Task: estimate the r2SCAN+rVV10 result for uncharged 180° DW, SnS-type monolayer SiTe (started on a row with an upper metal, two walls per 6 cells) (remark: not checked against measurements; the gap closes, so it's sensitive to the k-mesh; the wall may be at a saddle, and functionals differ widely).
Answer: σDW (negative if stripe domains are more stable) 95.59 meV/Å

Q: What does r2SCAN+rVV10 give for an uncharged 180° domain wall in an SnS-type monolayer of PbSnSe2 (Sn and Se above, Pb and Se below) (started between two rows, two walls per 10 cells) (remark: not checked against measurements; the wall may be at a saddle, and functionals differ widely)?
A: The σDW (negative if stripe domains are more stable) is 15.23 meV/Å, the domain-wall width from the steepest row-to-row gradient is 9.3 Å and the ratio of the peak polar displacement between domain walls to that of the monodomain layer is 0.96.

Task: estimate the r2SCAN+rVV10 result for an uncharged 180° domain wall in a CuInP2S6-type monolayer of CuGaP2Se6 (started between two rows of mobile ions, two walls per 2 cells) (remark: not checked against measurements; the wall may be at a saddle, and functionals differ widely).
Answer: σDW (negative if stripe domains are more stable) -7.05 meV/Å and ratio of the peak polar displacement between domain walls to that of the monodomain layer 1.02

Q: What does r2SCAN+rVV10 give for an uncharged 180° domain wall in an SnS-type monolayer of GeTe (started on a row with an upper metal, two walls per 6 cells) (remark: not checked against measurements; the wall may be at a saddle, and functionals differ widely)?
A: The σDW (negative if stripe domains are more stable) is 75.53 meV/Å and the ratio of the peak polar displacement between domain walls to that of the monodomain layer is 0.71.

Q: What does r2SCAN+rVV10 give for an uncharged 180° domain wall in a CuInP2S6-type monolayer of CuBiP2S6 (started between two rows of mobile ions, two walls per 4 cells) (remark: not checked against measurements; the wall may be at a saddle, and functionals differ widely)?
A: The σDW (negative if stripe domains are more stable) is -2.48 meV/Å, the domain-wall width from the steepest row-to-row gradient is 5.6 Å and the ratio of the peak polar displacement between domain walls to that of the monodomain layer is 0.99.